Simulation summary

- Pm-3m MgAg(100) on R-3 MgTiO3(01-12): r²SCAN+rVV10 with HSE06 band edges (remark: this method failed a lab check: a barrier's change between two metals on one substrate) electron Schottky barrier 0.62 eV, hole Schottky barrier 4.65 eV